DFT results

## Hf4AuGeN2 in P-6m2, (11-20) surface, 6.4 Å film
HSE results
remark: doubtful
electronic density of states near the Fermi level (within about 0.2 eV): 0.428 states/eV per atom